Q: What does r²SCAN give for GaAlSiO4 [R3c]?
A: The shear modulus is 26 GPa and the Young's modulus is 60 GPa.

Task: estimate the r²SCAN result for Mg4Ta3W2Au5 [P4/mmm, no. 123].
Answer: shear modulus 52 GPa and Young's modulus 137 GPa

Q: What does r²SCAN give for Cs2SiO2F2 [Pnma, no. 62]?
A: The shear modulus is 9 GPa and the Young's modulus is 25 GPa.

Q: What does r2SCAN+rVV10 give for Sr2Pr2As3Br [R-3m]?
A: The shear modulus is 32 GPa and the Young's modulus is 79 GPa.

Task: estimate the r²SCAN result for K8NbMo7O24 [Pm-3m].
Answer: shear modulus 128 GPa and Young's modulus 319 GPa

Q: What does r²SCAN give for MgPd4Au3 [I4/mmm, no. 139]?
A: The shear modulus is 37 GPa and the Young's modulus is 102 GPa.

Q: What does r²SCAN give for MgTi3N4 [R-3m]?
A: The shear modulus is 184 GPa and the Young's modulus is 443 GPa.

Task: estimate the r2SCAN+rVV10 result for B2BiAs [P-4m2].
Answer: shear modulus 92 GPa and Young's modulus 215 GPa

Q: What does r²SCAN give for Li3NbO4 [Pmn21]?
A: The shear modulus is 31 GPa and the Young's modulus is 79 GPa.

Task: estimate the r²SCAN result for Sc3C4 [P2/c, no. 13].
Answer: shear modulus 93 GPa and Young's modulus 231 GPa

Task: estimate the r2SCAN+rVV10 result for Tl3NbS4 [I-43m, no. 217].
Answer: shear modulus 7 GPa and Young's modulus 19 GPa

Q: What does r2SCAN+U give for Ba2Fe2SiO7 [Cmm2, no. 35]?
A: The shear modulus is 37 GPa and the Young's modulus is 98 GPa.